When CsBeP (P4/nmm, no. 129) is calculated with r2SCAN+rVV10, the electrons per atom (filled shells, Cs 5p) is 5.9, the band centre from the Fermi level (filled shells, Cs 5p) is -9.95 eV, the electrons per atom (filled shells, P 3p) is 4.0 and the band centre from the Fermi level (filled shells, P 3p) is -2.27 eV.
We ran r2SCAN+U on K2PuBr2Cl4 (C2/m) and found that its electrons per atom (filled shells, K 3p) is 6.0, its band centre from the valence band top (filled shells, K 3p) is -11.92 eV, its electrons per atom (filled shells, Pu 6d) is 2.3, its electrons per atom (filled shells, Pu 5f) is 4.9, its band centre from the valence band top (filled shells, Pu 5f) is -1.60 eV and its electrons per atom (filled shells, Br 4p) is 5.4.
When MgAg2Zn2Ga2 (C2/m, no. 12) is calculated with r2SCAN meta-GGA, the electrons per atom (filled shells, Ga 4p) is 2.9 and the band centre from the Fermi level (filled shells, Ga 4p) is -3.35 eV.
We ran r2SCAN+rVV10 on palladium(IV) fluoride (P2/c, no. 13) and found that its electrons per atom (filled shells, Pd 4d) is 7.6, its band centre from the valence band top (filled shells, Pd 4d) is -3.88 eV, its electrons per atom (filled shells, F 2p) is 5.4 and its band centre from the valence band top (filled shells, F 2p) is -3.15 eV.
We ran r2SCAN meta-GGA on Mg2In6Bi (C2/m, no. 12) and found that its electrons per atom (filled shells, In 5s) is 1.4, its band centre from the Fermi level (filled shells, In 5s) is -4.71 eV, its electrons per atom (filled shells, In 5p) is 2.0, its band centre from the Fermi level (filled shells, In 5p) is -3.46 eV, its electrons per atom (filled shells, Bi 6s) is 1.9 and its band centre from the Fermi level (filled shells, Bi 6s) is -10.82 eV.
We ran r2SCAN meta-GGA on V4WMn5 (P4/mmm) and found that its electrons per atom (filled shells, V 3d) is 3.9, its band centre from the Fermi level (filled shells, V 3d) is -2.02 eV, its electrons per atom (filled shells, W 5d) is 5.1, its band centre from the Fermi level (filled shells, W 5d) is -2.79 eV, its electrons per atom (filled shells, Mn 3d) is 5.8 and its band centre from the Fermi level (filled shells, Mn 3d) is -2.47 eV.
When ScSn2 (I41/amd) is calculated with r2SCAN meta-GGA, the electrons per atom (filled shells, Sc 3d) is 2.0, the band centre from the Fermi level (filled shells, Sc 3d) is -1.64 eV, the electrons per atom (filled shells, Sn 5s) is 1.5, the band centre from the Fermi level (filled shells, Sn 5s) is -7.27 eV, the electrons per atom (filled shells, Sn 5p) is 2.8 and the band centre from the Fermi level (filled shells, Sn 5p) is -3.02 eV.
We ran r2SCAN meta-GGA on V3MnRu2 (P4/mmm, no. 123) and found that its electrons per atom (filled shells, V 3d) is 3.8, its band centre from the Fermi level (filled shells, V 3d) is -2.53 eV, its electrons per atom (filled shells, Mn 3d) is 5.8, its band centre from the Fermi level (filled shells, Mn 3d) is -2.67 eV, its electrons per atom (filled shells, Ru 4d) is 7.3 and its band centre from the Fermi level (filled shells, Ru 4d) is -3.51 eV.